Q: What does harmonic transition-state theory on r²SCAN+rVV10//rev-vdW-DF2 give for RuHCl₃* → RuCl₃* + H* on Ru(0001) (remark: the same calculation in rev-vdW-DF2 missed its lab check on barriers)?
A: The log10(kf/s⁻¹) at 200 °C is 8.5, the log10(kf/s⁻¹) at 300 °C is 9.5, the log10(kf/s⁻¹) at 400 °C is 10.2 and the base-10 logarithm of the per-site reverse rate constant in s⁻¹ at 300 °C and unit coverages is 11.1.